Simulation summary

## reaction Al(hfac)I2* → Al(hfac)I* + I* on Al/Cu-terminated θ-CuAl2(101), hfac: hexafluoroacetylacetonate
rev-vdW-DF2 results
breaking Al-I bond distance at the TS: 3.83 Å
rigid-slab imaginary frequency at the first-order saddle point, given as a positive number: 22 cm-1
net Bader charge on the adsorbate in the activated complex: -1.44 e
ΔE$_{ZPE}$‡ for the forward reaction: 0.00 eV

## the reaction AlCpI* → Al(Cp)* + I* on Al-terminated Ni2Al3(10-11)
rev-vdW-DF2 results
breaking Al-I bond distance at the TS: 3.90 Å
rigid-slab imaginary frequency at the first-order saddle point, given as a positive number: 7 cm-1
net Bader charge on the adsorbate in the activated complex: -1.85 e
ΔE$_{ZPE}$‡ for the forward reaction: -0.01 eV